Calculated properties

We ran r2SCAN on Zr₅TiN (Cm) and found that its density of states within about 0.4 eV of the Fermi level is 0.872 states/eV per atom and its energy of mixing from Zr6N and Ti6N in the P-31m structure is 26.93 meV/atom.
We ran PBEsol on Sb_{Si} (next to 4 Ni, 2 Rh and 4 Si) in RhNiSi₂ (P4mm) (on 1 of 16 sublattice sites) and found that its density of states within about 0.4 eV of the Fermi level is 0.338 states/eV per atom.
We ran mBEEF on TiCu₂Ga (Fm3̄m) and found that its density of states within about 0.4 eV of the Fermi level is 0.390 states/eV per atom.
When NdIrInAlGa3 (Fmmm) is calculated with r2SCAN (remark: not the ground state), the density of states within about 0.4 eV of the Fermi level is 0.447 states/eV per atom, the spin polarisation near the Fermi level is 37.38 % and the largest spin moment on one atom is 2.825 μB.
We ran r2SCAN on Pt_{Si} in Fe₂Si (P3̄m1) (on 1 of 12 sublattice sites) (remark: doubtful) and found that its density of states within about 0.4 eV of the Fermi level is 0.593 states/eV per atom, its spin polarisation near the Fermi level is -10.97 %, its net spin moment of the cell is 40.32 μB and its largest spin moment on one atom is 2.795 μB.
When Li substituting for Pd in BaPdAg2Ga4 (R-3m) (1 in 4) is calculated with HSE06, the density of states within about 0.4 eV of the Fermi level is 0.332 states/eV per atom.
When a neutral Te vacancy (site 3 of 3) in Pd3AuTe8 (C2/m) (36-atom cell) is calculated with TM, the density of states within about 0.4 eV of the Fermi level is 0.503 states/eV per atom.
We ran PBEsol on Mg substituting for Ti in La3TiSb5 (P63/mcm) (1 in 4) and found that its density of states within about 0.4 eV of the Fermi level is 0.387 states/eV per atom.
When La8PtPd5 (I-4) is calculated with r2SCAN+SOC, the density of states within about 0.4 eV of the Fermi level is 0.942 states/eV per atom.
When neutral V_{Cu} in CsCuF₃ (I4/mcm) (periodic cell with 30 atoms) is calculated with HSE06, the density of states within about 0.4 eV of the Fermi level is 0.208 states/eV per atom.
We ran r2SCAN+rVV10 on Fe₂Pd₄Ni₅ (C2/m) and found that its density of states within about 0.4 eV of the Fermi level is 0.766 states/eV per atom, its spin polarisation near the Fermi level is -62.86 % and its largest spin moment on one atom is 3.281 μB.
We ran SG4 on ordered Sc₄Se₁.₅S₁.₅ (C2/m) and found that its density of states within about 0.4 eV of the Fermi level is 0.567 states/eV per atom.